DFT results

Hf$_{4}$MgN$_{8}$Zn$_{3}$ [C2] by RS-DDH -> calculated electronic band gap 3.42 eV
Rh2Ni7 [Fmmm] by r²SCAN -> average DOS within approximately ±0.2 eV of the Fermi level 1.035 states/eV per atom, spin polarization near E$_{F}$ -66.46 %, VRH shear modulus G 108.5 GPa, isotropic Young's modulus in the Voigt–Reuss–Hill (VRH) scheme 280.4 GPa, largest on-site spin moment 0.893 μ_B, Poisson's ratio (Voigt–Reuss–Hill average) 0.291
Lu3ZrRu4 [C2/m] by MACE-MPA-0 (machine-learned potential) -> incompressibility 134 GPa
Al$_{3}$Zn$_{7}$ [C2/m] by HSE -> formation energy 0.04 eV/atom
Al$_{7}$Nb$_{2}$NiTi$_{2}$ [Imm2] by GGA-PBEsol -> cell volume per atom 15.2 Å^3/atom
Al$_{6}$MnSn$_{2}$ [P-62m] by WC -> formation energy -0.04 eV/atom
MgCu2O3 [Pmmn], -1% uniaxial strain along [100] by PET-OMAD-S (machine-learned potential) -> ΔE vs. the undeformed cell 0.818 meV per atom, σ (uniaxial, tension positive) -2.627 GPa
1T-niobium(IV) telluride [P-3m1], -1.6% uniaxial strain along [11-20] by r2SCAN+D3(BJ) -> mean transverse normal strain 0.429 %
Co$_{5}$FeTi$_{6}$ [Immm] by r²SCAN -> ρ 6.627 g cm⁻³, mean nearest-neighbor separation 2.578 Å, lattice parameter a 4.223 Å, b 5.975 Å, lattice parameter c 12.67 Å, mean distance d$_{avg}$ of the 8 nearest atoms from the Fe site 2.575 Å
CuGaNi$_{2}$ [P4/mmm], on the lattice of Ni2CuSn by r²SCAN -> magnetization M 0.00 μ_B/atom
Sb$_{4}$Se$_{7}$Si [P-3m1] by r2SCAN+rVV10 -> ρ 5.685 g cm⁻³, mean nearest-neighbor separation 2.794 Å, lattice parameter a 3.998 Å, lattice parameter c 22.54 Å, mean first-shell distance at the Se site 2.863 Å
Pb$_{7}$S$_{6}$Se$_{2}$Sn [C2/m], -1% biaxial strain in the (100) plane by HSE -> lattice parameter a 14.20 Å, b 4.197 Å, lattice parameter c 14.55 Å, ρ 7.459 g cm⁻³, mean nearest-neighbor separation 2.957 Å, minimum distance from Se to its nearest neighbors 3.031 Å